DFT results

We ran MVS on the orthorhombic Sc6IrAg5(010) surface (#65) (7.1 Å thick film) and found that its theoretical band gap is 0.0 eV.
When the neutral N_i defect in monoclinic Li3H3N2 (#6) (32-atom host supercell, chemical potentials taken from the elemental phases) is calculated with DFT-r2SCAN, the formation energy is 2.0 eV.
We ran DFT-r2SCAN on CdZn3O4 (I-42m) and found that its lattice constant a is 4.700 Å and its lattice constant c is 9.255 Å.
We ran r2SCAN+D3(BJ) on orthorhombic MoReS3Te (#31) and found that its density of states within about 0.4 eV of the Fermi level is 0.574 states/eV per atom.
When TiS (P-6m2) is calculated with r2SCAN+rVV10, the density of states within about 0.4 eV of the Fermi level is 0.261 states/eV per atom.
We ran r2SCAN+SOC on the neutral N_i defect in hexagonal Mg3Ir2PtIn3 (#189) (27-atom host supercell, chemical potentials taken from the elemental phases) (remark: doubtful: it includes the strain energy of another functional's geometry) and found that its formation energy is 1.1 eV.
We ran HSEsol on α-AgGaO2 (R-3m) and found that its theoretical widest gap near the Fermi level is 1.955 eV and its theoretical gap between filled and empty levels is 1.955 eV. In experiments on AgGaO2 (R-3m), the band gap is 2.38 eV (α, delafossite).
When the (010) surface plane of orthorhombic Ni2Si (dinickel silicide) (#59) (3.8 Å thick film) is calculated with DFT-r2SCAN, the surface energy is 2.2 J/m².
We ran DFT-r2SCAN on the Sn_Ga defect (site 2 of 3) in orthorhombic Ca2Au3Ga4Al (#21) (1 out of 12) and found that its density of states within about 0.4 eV of the Fermi level is 0.373 states/eV per atom.
When the (100) surface of Cd5S3Te2 (Imm2) (8.6 Å film) is calculated with MS-B86bl, the ionization energy is 5.6 eV.
When tetragonal HfTa2Si2 (#127) is calculated with DFT-PBEsol, the density of states within about 0.4 eV of the Fermi level is 0.294 states/eV per atom.
We ran DFT-r2SCAN on the Li_Ti defect in H-phase Ti2AlN (1 out of 16) and found that its lattice constant a is 2.980 Å, its lattice constant c is 13.60 Å, its mean distance from the doped site to its 3 nearest neighbours is 2.101 Å and its change in volume per atom is 0.076 %.
When the tetragonal HoRu2Si2(100) surface (#139) (4.1 Å thick film) is calculated with PBEsol+SOC, the density of states within about 0.2 eV of the Fermi level is 1.514 states/eV per atom, the largest spin moment on one atom is 3.398 μB and the largest orbital moment on one atom, in size is 3.717 μB.
When triclinic AlGaP2Te4Se4 (#1) is calculated with N12-SX, the electron effective mass is 0.63 electron masses.
We ran DFT-HSE06 on Sb substituting for Si in ZrNi2Si2 (I4/mmm) (1 in 10) and found that its density of states within about 0.4 eV of the Fermi level is 0.364 states/eV per atom.
When the F_O defect (site 2 of 4) in rhombohedral Sc2ZnO4 (#160) (1 out of 16) is calculated with DFT-PBEsol, the theoretical widest gap near the Fermi level is 3.219 eV and the theoretical gap between filled and empty levels is 0.000 eV.
When tetragonal Cu2AgInTiSe4 (#111) is calculated with WC (remark: doubtful: it includes the strain energy of another functional's geometry), the formation energy is -0.4 eV per atom.
When orthorhombic Nb2MoWPt2Al10 (#42) is calculated with MS-B86bl (remark: doubtful: it includes the strain energy of another functional's geometry), the formation energy is -0.5 eV per atom.
When a 2D form of monoclinic AsS2 (#5) (thickness of 2 layers) is calculated with mTASK (remark: doubtful: the cells may differ in a second way, such as a distortion that only some of them made, so their differences needn't come from the stated change), the electron affinity is 2.7 eV.
We ran GW (G0W0@r2SCAN) on orthorhombic MgZnO2 (#51) and found that its theoretical band gap is 4.9 eV. As measured, Mg0.5Zn0.5O (alloy) has a band gap of 4.5 eV (film).
When cubic Ni7AgAu4In4 (#215) is calculated with DFT-PBEsol (remark: doubtful: the cell and its end members may not have kept one structure), the energy of mixing from Ni2AuIn and Ag2AuIn in the Fm-3m structure is 21.08 meV/atom.
When the Al_Si defect (site 5 of 5) in monoclinic W3Si5C8 (#8) (1 out of 10) is calculated with DFT-HSE06, the substitution energy is 0.2 eV.
When monoclinic Hf4S5SeTe2 (#6) is calculated with SevenNet-l3i5 (machine-learned potential) (remark: doubtful: it includes the strain energy of another functional's geometry), the formation energy is -1.4 eV per atom.
We ran PET-OMat-S (machine-learned potential) on monoclinic Sr4PdAu3Zn4 (#6) and found that its volume is 24 Å³ per atom.
We ran DFT-r2SCAN on the neutral Ne_i defect in rhombohedral Zr3TiIn3Se8 (#166) (30 atoms per supercell) and found that its density of states within about 0.4 eV of the Fermi level is 0.565 states/eV per atom.
We ran HISS+SOC on the (010) surface of In5AsSb4 (Cm) (4.6 Å film) and found that its electron affinity is 3.6 eV.
When the rhombohedral Ga5N2P2Sb(11-20) surface (#160) (3.6 Å thick film) is calculated with PET-MAD-S 1.6 (machine-learned potential), the surface energy is 0.3 J/m².
We ran DFT-HSE06 on the orthorhombic MgCd2O3(100) surface (#36) (15.8 Å thick film) and found that its ionization energy is 6.5 eV.
When the cubic TaRu2Fe(110) surface (#225) (8.6 Å thick film) is calculated with DFT (LDA), the work function is 4.8 eV.
When Mg substituting for Al in Pt3Al (I4/mcm) (1 in 8) is calculated with DFT-PBEsol, the density of states within about 0.4 eV of the Fermi level is 0.583 states/eV per atom.
We ran DFT-PBEsol on the tetragonal Mn8Si(110) surface (#139) (15.6 Å thick film) (remark: doubtful) and found that its density of states within about 0.2 eV of the Fermi level is 1.102 states/eV per atom, its spin polarisation near the Fermi level is -2.33 % and its largest spin moment on one atom is 2.644 μB.
When the (101) surface of CaTi2Ir3 (P4/mmm) (8.7 Å film) is calculated with DFT-HSE06, the work function is 3.5 eV.